Calculated properties

- Ga5Al3P3As5 in P3m1, trigonal, neutral Ga self-interstitial, supercell of 48 atoms: r2SCAN largest shift of a host atom 0.115 Å